Calculated properties

rev-vdW-DF2 predicts that an ordered monolayer of the phosphonic acid C11H26NO3P (R-PO(OH)2 → RPO3H* + ½ H2, R = 11-aminoundecyl) on bare Pt(111) surface (4.28 molecules/nm², 2 per cell) (remark: this kind of calculation missed its lab check) has a monolayer thickness (from the uncoated surface's top atom to the molecules', not counting H) of 15.0 Å. TASK on r2SCAN geometries predicts that 3C-SiC (F-43m) with V on 3.12% of the C sites (1.5×10²¹ cm⁻³) (periodic array of neutral dopants, at the undoped r2SCAN lattice, site symmetry 3m, no spin-orbit coupling) (remark: not checked against measurements; the valence band edge is ill-defined) has a calculated mean energy of the minority-spin V d level in the gap (above the valence band edge) of 0.950 eV, a calculated bottom of the minority-spin V d level in the gap (above the valence band edge) of 0.75 eV, a calculated top of the minority-spin V d level in the gap (above the valence band edge) of 1.10 eV, a filling of the minority-spin V d level in the gap of 100 % and a share on V of the minority-spin V d level in the gap of 40 %.